Computed values

1. NiLa₄N(100) slab [C2/m], no spin: DFT-r2SCAN work function φ 2.60 eV